DFT results

BiMnSe3 (space group P2_1/m) | LDA | N(E) within ~0.2 eV of E_F 0.500 states/eV per atom | spin polarization ratio near the Fermi energy 6.04 % | maximum atom-resolved spin moment 3.399 μ_B
HfZn3Ga3 (space group R-3m) | PBEsol | mean atomic volume 17 A^3/atom